Computed values

orthorhombic BaO$_4$Y$_2$ [Pnma], Zr at the Y position ($\mathrm{Zr_{Y}}$), 4c site at fractional coordinates (0.08, 0.25, 0.89), growth optimized for forming this defect by r²SCAN with HSE06 band edges (remark: further charges may be stable) -> formation energy with Fermi level in mid gap -1.11 eV